DFT results

Task: estimate the PBEsol result for a 16-formula-unit rock-salt MgO cell with 2 Y on the Mg sublattice and 1 empty Mg site (lowest arrangement found, stress-free, space group C2, pseudocubic axes a ≤ b ≤ c) (remark: the same calculation in r2SCAN+rVV10 missed its lab check).
Answer: soft-mode frequency ω$_s$ in the a direction 290 cm⁻¹, soft-mode wavenumber along b 181 cm⁻¹, soft-mode frequency (E ∥ c) 181 cm⁻¹, a-axis soft-mode contribution normalized to the a-axis ionic dielectric constant 0.12, relative contribution of the soft mode to the lattice dielectric constant along b 0.10 and soft-mode share of the c-axis lattice permittivity 0.10

Task: estimate the LDA result for Y/F co-substituted rutile TiO$_2$ (2 Ti-site Y and 2 O-site F per 8 f.u.) (lowest arrangement found, stress-free, space group P1, the ideal rutile cell's axes a ≤ b) (remark: the same calculation in r2SCAN+rVV10 missed its lab check; the rutile cell is partly reconstructed; undoped rutile TiO2 comes out much too soft).
Answer: soft-mode frequency ω$_s$ in the a direction 242 cm⁻¹ and relative contribution of the soft mode to the lattice dielectric constant along b 0.18

Task: estimate the r²SCAN+rVV10 result for the 8-formula-unit BaTiO$_3$ perovskite supercell with 2 Na substituted for Ba and 2 Nb for Ti (one quasi-random cell, stress-free, space group Cm, pseudocubic axes a ≤ b ≤ c) (remark: this method missed its lab check; the cell is polar, so this may be a frozen ferroelectric's response; its force constants are noisier than usual).
Answer: soft-mode frequency ω$_s$ in the a direction 99 cm⁻¹, soft-mode wavenumber along b 99 cm⁻¹, soft-mode frequency (E ∥ c) 62 cm⁻¹, a-axis soft-mode contribution normalized to the a-axis ionic dielectric constant 0.15, relative contribution of the soft mode to the lattice dielectric constant along b 0.15 and soft-mode share of the c-axis lattice permittivity 0.35